Computed values

Rb2UF6 (dirubidium uranium hexafluoride) in P-62m, No. 189 | SevenNet-0 (machine-learned potential) | elastic constant C44: 12.23 GPa | Poisson's ratio (Hill average): 0.323 | longitudinal speed of sound in a polycrystal: 3.454 km/s | transverse speed of sound in a polycrystal: 1.765 km/s | elastic Debye temperature: 226.6 K